r2SCAN+rVV10 run on HgIn2S4 (space group R3m) finished: density = 5.70 g cm⁻³, energy above the convex hull of competing phases = 58 meV atom⁻¹, cohesive energy = 3.21 eV/atom [measured: HgIn2S4 (spinel, Fd-3m): density = 5.79 g/cm³]
HSE06 run on NH4C4H4(CH2O2N) (space group P-1, triclinic) finished: calculated minimum direct band gap = 4.68 eV
r²SCAN run on YScRu2 (space group Fm-3m) finished: total magnetic moment per atom = 0.00 μB per atom
PBEsol run on yttrium zirconate pyrochlore finished: E_f = -3.55 eV/atom [measured: Y2Zr2O7 (Fm-3m): formation enthalpy = -985.18 kcal/mol (298 K)]
r²SCAN run on Hf5Pb2B8 (space group P-6m2, hexagonal) finished: volume = 13.2 Å³/atom
r²SCAN run on Zr13Nb6C18O2 (0001) surface (space group R-3m, rhombohedral) finished: work function = 5.32 eV
r²SCAN run on Zr2WOs3 (01-15) surface (space group R-3m, rhombohedral) finished: work function = 4.32 eV
r²SCAN run on Ti3VC3N (space group R3m, rhombohedral) finished: density = 5.27 g cm⁻³, energy above the convex hull of competing phases = 23 meV atom⁻¹, cohesive energy = 6.92 eV/atom, Fermi-level density of states = 0.31 per eV per atom